{"formula": "GeSeTe", "case": "freestanding sheet, +1% biaxial strain in its plane", "xc": "MS2", "remark": "doubtful", "vacuum work function [eV]": 5.25}
{"formula": "WReSeS₃", "case": "freestanding sheet, +2% uniaxial strain along a shortest lattice vector", "xc": "r²SCAN", "remark": "doubtful", "vacuum work function [eV]": 4.09}
{"formula": "SnMoTe₄", "case": "freestanding sheet", "xc": "rSCAN", "remark": "doubtful", "vacuum work function [eV]": 4.57}
{"formula": "ordered SnSe₀.₇₅Te₁.₂₅", "case": "freestanding sheet", "xc": "r2SCAN+rVV10", "remark": "doubtful", "vacuum work function [eV]": 5.57}
{"formula": "CoI₂", "case": "freestanding sheet, on the lattice of CdI2", "xc": "PBEsol", "vacuum work function [eV]": 5.66}
{"formula": "WMo₂ReS₈", "case": "freestanding sheet, -1% uniaxial strain along a shortest lattice vector", "xc": "r2SCAN+rVV10", "vacuum work function [eV]": 4.21}
{"formula": "VI₃", "case": "freestanding sheet", "xc": "r²SCAN", "remark": "doubtful", "vacuum work function [eV]": 5.69}
{"formula": "SnSeTe", "case": "freestanding sheet, +1% biaxial strain in its plane", "xc": "SCAN", "remark": "doubtful", "vacuum work function [eV]": 5.64}
{"formula": "ZrSnSe₄", "case": "freestanding sheet, -1% biaxial strain in its plane", "xc": "PBEsol", "vacuum work function [eV]": 5.80}
{"formula": "Re2S2SeTe", "case": "sheet, on the lattice of W2S2SeTe", "xc": "r2SCAN+rVV10", "remark": "doubtful", "vacuum work function [eV]": 4.92}
{"formula": "ordered GeS₁.₅Te₀.₅", "case": "freestanding sheet, +1.6% biaxial strain in its plane", "xc": "HSE12s", "remark": "doubtful", "vacuum work function [eV]": 5.46}
{"formula": "WTiSeS3", "case": "sheet", "xc": "r2SCAN+rVV10", "remark": "doubtful", "vacuum work function [eV]": 5.96}